Relaxed structures from a DFT study of interstitial B at the 30° Shockley partial in C (Fd-3m)

They can include metastable forms and reference structures, such as a clean host or a free molecule. Learned potentials proposed many of the starting structures, and made any amorphous part.

The defect in the perfect supercell (BC576, charge +2), relaxed in r2SCAN:
577
Lattice="13.0796 -12.3316 0 13.0796 12.3316 0 0 0 10.0687" pbc="T T T"
C 13.083 -10.791 0.002
C 14.533 -10.283 0.001
C 10.181 -8.724 0.004
C 11.629 -8.217 0.002
C 7.267 -6.676 0.004
C 11.626 -6.677 -0.001
C 8.719 -6.165 0.003
C 8.719 -4.623 0
C 5.813 -4.111 0.003
C 10.17 -4.111 0
C 5.814 -2.569 0.001
C 23.272 -2.566 0.009
C 2.91 -2.057 0.003
C 7.266 -2.057 0
C 2.91 -0.515 0.001
C 15.983 -0.514 0.003
C 24.716 -0.51 0.006
C 20.417 -0.435 0.025
C 0.006 -0.001 0.004
C 4.362 -0.004 0
C 13.077 -0.001 0.001
C 17.437 -0.004 0.019
C 21.844 0.051 0.015
C 13.079 1.542 0.001
C 17.442 1.544 0.008
C 21.824 1.572 0.01
C 10.173 2.053 -0.001
C 14.532 2.055 0.004
C 18.896 2.06 0.011
C 23.267 2.072 0.007
C 14.533 3.598 0.003
C 18.894 3.601 0.007
C 11.627 4.109 0.001
C 15.986 4.112 0.005
C 20.348 4.114 0.006
C 11.628 5.652 0.001
C 15.987 5.654 0.004
C 13.081 6.165 0.003
C 17.44 6.166 0.005
C 13.083 7.708 0.003
C 17.441 7.708 0.003
C 10.18 8.222 0.003
C 14.536 8.22 0.004
C 14.538 9.762 0.003
C 11.639 10.277 0.006
C 20.56 -1.942 0.063
B 19.188 -2.171 0.477
C 19.61 -4.612 1.236
C 16.711 -4.121 1.25
C 6.536 6.164 1.247
C 12.359 -10.274 1.263
C 12.355 -8.732 1.26
C 16.711 -8.742 1.254
C 9.45 -8.214 1.264
C 13.806 -8.224 1.258
C 9.447 -6.675 1.261
C 13.802 -6.682 1.256
C 18.159 -6.69 1.25
C 6.54 -6.164 1.263
C 10.899 -6.165 1.259
C 15.253 -6.174 1.254
C 6.54 -4.623 1.26
C 10.897 -4.623 1.257
C 15.252 -4.627 1.252
C 7.992 -4.111 1.26
C 12.349 -4.112 1.256
C 21.081 -4.097 1.252
C 3.636 -2.569 1.26
C 7.993 -2.569 1.258
C 12.349 -2.569 1.256
C 16.707 -2.562 1.266
C 21.162 -2.547 1.312
C 5.088 -2.057 1.26
C 9.444 -2.057 1.258
C 13.801 -2.056 1.257
C 22.585 -2.045 1.295
C 0.733 -0.514 1.262
C 5.088 -0.516 1.258
C 9.446 -0.514 1.257
C 13.803 -0.513 1.259
C 22.555 -0.495 1.277
C 18.152 -0.439 1.323
C 2.184 -0.003 1.261
C 6.541 -0.003 1.258
C 10.898 -0.001 1.258
C 15.256 0.001 1.263
C 19.638 0.045 1.291
C 23.997 0.009 1.271
C 2.182 1.539 1.258
C 6.541 1.538 1.255
C 10.9 1.541 1.257
C 15.258 1.545 1.262
C 19.629 1.568 1.278
C 23.991 1.551 1.266
C 3.634 2.05 1.257
C 7.994 2.051 1.256
C 12.352 2.055 1.26
C 16.711 2.061 1.269
C 21.084 2.073 1.271
C 7.994 3.593 1.254
C 12.353 3.597 1.259
C 16.713 3.602 1.264
C 21.078 3.608 1.266
C 5.086 4.102 1.254
C 9.447 4.108 1.257
C 13.806 4.111 1.262
C 18.166 4.114 1.266
C 9.448 5.652 1.256
C 13.808 5.653 1.261
C 18.166 5.655 1.263
C 10.902 6.165 1.26
C 15.26 6.166 1.263
C 10.905 7.708 1.261
C 15.262 7.708 1.262
C 12.358 8.22 1.263
C 16.714 8.22 1.262
C 12.364 9.764 1.265
C 13.814 10.275 1.264
C 18.116 -1.948 1.449
C 13.086 -10.788 2.521
C 14.536 -10.278 2.518
C 10.177 -8.729 2.522
C 14.534 -8.736 2.515
C 11.628 -8.22 2.52
C 15.986 -8.226 2.514
C 7.267 -6.674 2.522
C 11.625 -6.678 2.517
C 15.983 -6.683 2.511
C 8.719 -6.163 2.52
C 13.077 -6.168 2.515
C 17.437 -6.171 2.51
C 8.719 -4.622 2.518
C 13.075 -4.625 2.513
C 17.436 -4.627 2.508
C 5.813 -4.111 2.52
C 10.171 -4.111 2.517
C 14.527 -4.112 2.513
C 18.884 -4.101 2.51
C 5.814 -2.569 2.518
C 10.171 -2.569 2.515
C 14.523 -2.568 2.517
C 23.287 -2.564 2.539
C 2.91 -2.057 2.52
C 7.266 -2.057 2.517
C 11.622 -2.056 2.515
C 15.971 -2.054 2.522
C 2.91 -0.515 2.518
C 7.267 -0.515 2.515
C 11.624 -0.513 2.516
C 15.98 -0.503 2.526
C 20.361 -0.494 2.542
C 24.72 -0.509 2.527
C 0.009 0.001 2.524
C 4.362 -0.003 2.518
C 8.719 -0.002 2.516
C 13.076 0 2.518
C 21.816 0.013 2.534
C 4.362 1.538 2.515
C 8.721 1.54 2.514
C 13.078 1.543 2.518
C 17.433 1.57 2.541
C 21.809 1.554 2.529
C 5.814 2.051 2.514
C 10.173 2.054 2.516
C 14.531 2.057 2.521
C 18.894 2.073 2.534
C 23.26 2.062 2.526
C 5.814 3.592 2.511
C 10.174 3.596 2.515
C 14.532 3.599 2.52
C 18.894 3.608 2.528
C 7.266 4.107 2.51
C 11.627 4.109 2.518
C 15.985 4.114 2.524
C 20.348 4.118 2.525
C 7.266 5.652 2.508
C 11.628 5.652 2.518
C 15.986 5.655 2.521
C 8.72 6.166 2.513
C 13.081 6.165 2.52
C 17.439 6.167 2.522
C 8.722 7.71 2.516
C 13.084 7.707 2.521
C 17.441 7.708 2.52
C 10.182 8.222 2.522
C 14.536 8.22 2.521
C 14.539 9.763 2.521
C 11.648 10.278 2.532
C 18.898 -2.55 2.6
C 20.375 -2.039 2.561
C 17.427 0.047 2.556
C 12.357 -10.276 3.78
C 12.355 -8.733 3.777
C 16.713 -8.738 3.771
C 9.448 -8.218 3.781
C 13.806 -8.223 3.775
C 9.446 -6.677 3.778
C 13.804 -6.681 3.772
C 18.166 -6.684 3.766
C 6.539 -6.163 3.781
C 10.898 -6.166 3.776
C 15.256 -6.17 3.77
C 6.54 -4.622 3.778
C 10.896 -4.624 3.774
C 15.254 -4.627 3.768
C 19.621 -4.626 3.763
C 7.992 -4.111 3.777
C 12.348 -4.112 3.773
C 16.707 -4.113 3.768
C 21.077 -4.109 3.776
C 3.637 -2.569 3.778
C 7.992 -2.569 3.775
C 12.346 -2.569 3.773
C 16.706 -2.569 3.778
C 21.09 -2.563 3.799
C 5.088 -2.057 3.777
C 9.444 -2.057 3.774
C 13.797 -2.056 3.774
C 22.544 -2.051 3.792
C 18.165 -2.047 3.818
C 0.734 -0.513 3.78
C 5.089 -0.516 3.775
C 9.446 -0.514 3.773
C 13.801 -0.512 3.777
C 18.166 -0.497 3.8
C 22.538 -0.507 3.789
C 2.185 -0.002 3.779
C 6.541 -0.003 3.774
C 10.898 -0.001 3.775
C 15.253 0.004 3.782
C 19.624 0.012 3.796
C 23.989 0.003 3.786
C 2.183 1.54 3.776
C 6.541 1.538 3.772
C 10.899 1.542 3.774
C 15.256 1.548 3.782
C 23.986 1.546 3.782
C 19.623 1.553 3.79
C 3.635 2.051 3.774
C 7.994 2.051 3.772
C 12.352 2.055 3.777
C 16.708 2.071 3.791
C 21.077 2.063 3.787
C 7.995 3.594 3.769
C 12.353 3.598 3.776
C 16.71 3.607 3.786
C 21.075 3.603 3.783
C 5.087 4.105 3.769
C 9.447 4.108 3.773
C 13.806 4.111 3.779
C 18.165 4.117 3.785
C 9.448 5.652 3.773
C 13.807 5.653 3.779
C 18.166 5.657 3.782
C 6.54 6.162 3.765
C 10.902 6.164 3.777
C 15.26 6.166 3.781
C 10.905 7.707 3.779
C 15.262 7.708 3.779
C 12.359 8.22 3.781
C 16.714 8.22 3.78
C 12.367 9.764 3.785
C 13.816 10.275 3.783
C 13.084 -10.79 5.037
C 14.535 -10.279 5.035
C 10.174 -8.732 5.038
C 14.533 -8.737 5.032
C 11.626 -8.222 5.036
C 15.985 -8.227 5.029
C 7.266 -6.677 5.038
C 11.624 -6.679 5.033
C 15.983 -6.685 5.026
C 8.718 -6.165 5.037
C 13.075 -6.169 5.031
C 17.437 -6.174 5.024
C 8.718 -4.623 5.034
C 13.073 -4.626 5.029
C 17.435 -4.631 5.021
C 5.813 -4.111 5.037
C 10.169 -4.112 5.033
C 14.524 -4.114 5.026
C 18.891 -4.117 5.019
C 5.814 -2.569 5.035
C 10.168 -2.569 5.032
C 14.521 -2.57 5.028
C 18.893 -2.57 5.038
C 23.263 -2.568 5.045
C 2.911 -2.057 5.038
C 7.266 -2.057 5.034
C 11.618 -2.056 5.031
C 15.974 -2.057 5.028
C 20.352 -2.052 5.05
C 2.911 -0.515 5.035
C 7.267 -0.516 5.032
C 11.622 -0.513 5.033
C 15.981 -0.511 5.038
C 20.352 -0.508 5.049
C 24.714 -0.512 5.042
C 0.006 -0.001 5.04
C 4.362 -0.003 5.034
C 8.72 -0.003 5.032
C 13.074 0.001 5.035
C 17.436 0.009 5.049
C 21.806 0.004 5.046
C 4.362 1.538 5.031
C 8.721 1.539 5.03
C 13.077 1.544 5.035
C 21.804 1.546 5.044
C 17.438 1.55 5.047
C 5.814 2.05 5.03
C 10.173 2.053 5.033
C 14.53 2.058 5.039
C 18.893 2.061 5.047
C 23.256 2.057 5.041
C 5.814 3.591 5.027
C 10.174 3.596 5.032
C 14.532 3.6 5.039
C 18.893 3.602 5.043
C 7.268 4.103 5.026
C 11.627 4.109 5.035
C 15.985 4.115 5.043
C 20.346 4.114 5.042
C 7.269 5.644 5.022
C 11.628 5.652 5.035
C 15.986 5.655 5.04
C 8.722 6.162 5.031
C 13.081 6.165 5.038
C 17.439 6.167 5.04
C 8.724 7.705 5.033
C 13.083 7.707 5.038
C 17.441 7.709 5.038
C 10.178 8.22 5.038
C 14.536 8.22 5.039
C 14.54 9.763 5.039
C 11.636 10.276 5.043
C 12.356 -10.278 6.296
C 12.353 -8.736 6.293
C 16.712 -8.742 6.287
C 9.446 -8.22 6.297
C 13.804 -8.226 6.291
C 9.445 -6.678 6.294
C 13.801 -6.684 6.287
C 18.164 -6.692 6.279
C 6.539 -6.165 6.298
C 10.896 -6.167 6.293
C 15.253 -6.174 6.284
C 6.54 -4.623 6.295
C 10.894 -4.625 6.29
C 15.248 -4.632 6.281
C 19.621 -4.644 6.264
C 7.991 -4.111 6.294
C 12.343 -4.113 6.288
C 16.701 -4.121 6.275
C 21.074 -4.115 6.29
C 3.637 -2.569 6.295
C 7.992 -2.569 6.292
C 12.341 -2.57 6.286
C 16.696 -2.576 6.276
C 21.078 -2.571 6.303
C 5.088 -2.057 6.295
C 9.444 -2.057 6.292
C 13.787 -2.058 6.284
C 18.159 -2.06 6.264
C 22.534 -2.055 6.303
C 0.732 -0.514 6.296
C 5.089 -0.516 6.292
C 9.445 -0.514 6.291
C 13.799 -0.513 6.291
C 18.166 -0.513 6.3
C 22.533 -0.511 6.302
C 2.184 -0.003 6.295
C 6.541 -0.004 6.291
C 10.897 -0.001 6.292
C 15.254 0.001 6.294
C 19.621 0.003 6.305
C 23.986 0.001 6.3
C 2.182 1.539 6.292
C 6.542 1.537 6.288
C 10.899 1.541 6.292
C 15.257 1.544 6.297
C 19.621 1.545 6.304
C 23.983 1.543 6.298
C 3.634 2.049 6.29
C 7.995 2.048 6.288
C 12.351 2.055 6.294
C 16.711 2.057 6.303
C 21.075 2.058 6.302
C 7.996 3.588 6.284
C 12.353 3.597 6.294
C 16.713 3.6 6.301
C 21.073 3.6 6.299
C 5.086 4.1 6.284
C 9.448 4.106 6.29
C 13.806 4.111 6.297
C 18.166 4.112 6.301
C 9.45 5.649 6.289
C 13.807 5.653 6.296
C 18.166 5.654 6.298
C 6.541 6.148 6.275
C 10.902 6.164 6.293
C 15.26 6.166 6.298
C 10.903 7.706 6.295
C 15.262 7.708 6.297
C 12.357 8.22 6.297
C 16.714 8.22 6.297
C 12.362 9.763 6.298
C 13.813 10.275 6.297
C 14.531 -8.74 7.548
C 15.983 -8.232 7.545
C 11.622 -6.681 7.549
C 15.977 -6.692 7.541
C 13.072 -6.172 7.547
C 17.431 -6.185 7.535
C 13.067 -4.629 7.543
C 17.424 -4.647 7.525
C 14.512 -4.12 7.537
C 18.889 -4.147 7.501
C 10.169 -2.569 7.55
C 14.502 -2.574 7.534
C 18.887 -2.597 7.47
C 11.62 -2.057 7.549
C 15.939 -2.063 7.522
C 7.267 -0.516 7.55
C 4.361 1.536 7.548
C 8.721 1.539 7.548
C 5.814 2.047 7.547
C 5.814 3.585 7.542
C 10.174 3.595 7.55
C 7.27 4.093 7.54
C 7.273 5.626 7.53
C 8.722 6.158 7.547
C 8.722 7.705 7.549
C 13.083 -10.791 7.553
C 14.534 -10.281 7.551
C 10.174 -8.733 7.554
C 11.625 -8.223 7.552
C 7.266 -6.678 7.555
C 8.718 -6.165 7.554
C 8.718 -4.624 7.552
C 5.813 -4.111 7.554
C 10.169 -4.112 7.551
C 5.814 -2.57 7.552
C 23.267 -2.567 7.556
C 2.91 -2.057 7.554
C 7.266 -2.057 7.552
C 20.343 -2.054 7.56
C 2.91 -0.516 7.552
C 11.623 -0.514 7.55
C 15.976 -0.516 7.551
C 20.351 -0.513 7.561
C 24.715 -0.512 7.556
C 0.006 -0.001 7.555
C 4.362 -0.004 7.551
C 8.719 -0.003 7.55
C 13.076 -0.001 7.552
C 17.438 -0.007 7.561
C 21.807 0.002 7.561
C 13.078 1.542 7.553
C 17.44 1.54 7.562
C 21.803 1.545 7.559
C 10.173 2.053 7.551
C 14.531 2.055 7.555
C 18.894 2.055 7.562
C 23.256 2.057 7.557
C 14.533 3.598 7.555
C 18.893 3.599 7.559
C 11.627 4.109 7.553
C 15.986 4.111 7.558
C 20.346 4.112 7.558
C 11.628 5.652 7.552
C 15.987 5.653 7.556
C 13.081 6.165 7.555
C 17.439 6.166 7.557
C 13.083 7.707 7.555
C 17.441 7.708 7.555
C 10.178 8.22 7.554
C 14.535 8.22 7.556
C 14.538 9.762 7.555
C 11.637 10.276 7.556
C 19.629 -4.7 8.741
C 18.062 -2.114 8.657
C 12.357 -10.277 8.812
C 12.353 -8.736 8.81
C 16.709 -8.747 8.803
C 9.448 -8.218 8.814
C 13.802 -8.228 8.808
C 9.446 -6.677 8.811
C 13.797 -6.688 8.804
C 18.157 -6.706 8.792
C 6.539 -6.165 8.814
C 10.897 -6.166 8.81
C 15.243 -6.184 8.8
C 6.54 -4.623 8.812
C 10.896 -4.624 8.808
C 15.23 -4.645 8.792
C 7.992 -4.111 8.812
C 12.347 -4.113 8.807
C 16.664 -4.148 8.778
C 21.071 -4.117 8.813
C 3.636 -2.57 8.812
C 7.992 -2.569 8.81
C 12.346 -2.57 8.807
C 16.625 -2.597 8.754
C 21.094 -2.558 8.822
C 5.088 -2.057 8.812
C 9.444 -2.057 8.81
C 13.796 -2.057 8.805
C 22.548 -2.053 8.81
C 0.732 -0.514 8.813
C 5.088 -0.516 8.809
C 9.446 -0.515 8.808
C 13.802 -0.514 8.81
C 18.17 -0.537 8.827
C 22.542 -0.502 8.817
C 2.183 -0.004 8.812
C 6.541 -0.004 8.809
C 10.898 -0.002 8.81
C 15.256 -0.001 8.812
C 19.636 -0.005 8.825
C 23.991 0.004 8.815
C 2.181 1.537 8.809
C 6.541 1.537 8.806
C 10.899 1.541 8.809
C 15.259 1.542 8.814
C 19.622 1.543 8.821
C 23.987 1.547 8.814
C 3.633 2.047 8.807
C 7.994 2.05 8.807
C 12.352 2.054 8.811
C 16.713 2.055 8.818
C 21.08 2.061 8.819
C 7.995 3.591 8.804
C 12.353 3.597 8.811
C 16.713 3.598 8.816
C 21.074 3.602 8.815
C 5.083 4.093 8.8
C 9.447 4.107 8.808
C 13.806 4.11 8.813
C 18.166 4.112 8.817
C 9.448 5.65 8.807
C 13.807 5.653 8.813
C 18.166 5.654 8.815
C 6.546 6.119 8.779
C 10.901 6.164 8.811
C 15.26 6.166 8.815
C 10.904 7.707 8.812
C 15.262 7.708 8.813
C 12.357 8.22 8.814
C 16.714 8.22 8.814
C 12.362 9.763 8.814
C 13.812 10.275 8.814
C 18.629 -2.942 9.628
C 17.37 -4.706 10.039
C 18.828 -4.28 9.969
C 14.528 -8.744 10.066
C 15.976 -8.239 10.064
C 15.965 -6.708 10.06
C 13.076 -6.169 10.066
C 17.408 -6.216 10.055
C 13.073 -4.626 10.065
C 14.524 -4.116 10.062
C 10.171 -2.569 10.067
C 14.525 -2.572 10.065
C 11.622 -2.057 10.067
C 15.98 -2.056 10.06
C 7.267 -0.515 10.067
C 11.624 -0.514 10.067
C 8.72 -0.002 10.068
C 4.361 1.537 10.066
C 8.721 1.539 10.066
C 5.814 2.049 10.066
C 5.813 3.59 10.062
C 10.174 3.596 10.067
C 7.267 4.103 10.064
C 7.268 5.643 10.058
C 8.721 6.163 10.066
C 8.723 7.707 10.067
